DFT results

[rev-vdW-DF2] the reaction CH3C(CH3)NCHCH2* → CH3C(CH3)NCHCH* + H* on Al-terminated Ni2Al3(10-11) (remark: this method missed its lab check): Ea from the adsorbed reactant = 1.30 eV, apparent activation energy relative to the gas-phase reactant = -1.59 eV
[r2SCAN+rVV10//rev-vdW-DF2] reaction Ru(acac)2* → Ru(CH3C(O)CHC(CH2)O)(acac)* + H* on Al/Ru-terminated RuAl(110), acac: acetylacetonate (remark: this method puts whole depositions too far uphill; the slab's lower magnetic state isn't used): reaction energy E_rxn, non-interacting separate adsorbates = -0.18 eV
[RPBE//rev-vdW-DF2] elementary step HCHO* ⟶ CH2* + O* on a Ru(0001) surface precovered with hexafluoroacetylacetonate at 1.3 nm⁻², 1.59 nm² cell, hfac: hexafluoroacetylacetonate (remark: the clean surface's cell may differ in width): ΔETS relative to the clean surface (gas-phase reference for both) = 0.10 eV
[optB86b-vdW] WSe2 6-layer with stacking sequence AbA/BcB/CaC/BcB/CaC/BcB, sites lettered from the bottom, anions in capitals (remark: not checked against measurements): calculated energy band gap = 1.1 eV